Simulation summary

Formula, Space group, Case, Functional, Remark, Theoretical bandgap energy [eV]
LuAu₂GaS₄, "I-4, No. 82", -, MS-PBEl, -, 0.92
CsRbH2Br4, I422, -, GW (G0W0@r2SCAN), -, 7.02
Mg3Pb4S7, R-3m, -, HSE06, -, 0.44
SrCaMgAsP, Cmc21, -, HSE06, -, 1.67
Na₂TeF₆, "P-31m, No. 162", -, HSE06, -, 5.42
TiSi₄C₅, "Imm2, No. 44", -, PBEsol, -, 1.18
HfTiZnIn, "P4mm, No. 99", "+2.4% biaxial strain in (001), no Poisson relaxation", LDA, -, 0.00
Rb₂SeCl₄IBr, "I4mm, No. 107", -, r2SCAN, -, 1.95
SnHfSi₂O₈, "Cmmm, No. 65", at the lattice parameters of SnGeSi₂O₈, HSEsol, -, 5.40
Al₃NPAs, "Imm2, No. 44", external pressure of 7.5 GPa, LDA, -, 0.67
MgLu₂N, "P6₃/mmc, No. 194", at the lattice parameters of MgSc₂N, HSE06, -, 0.00
Ag2HSeI, P21/m, on the lattice of K2HSeI, PBEsol, "doubtful: a control may not isolate what it is meant to, or may not be quite as described", 1.37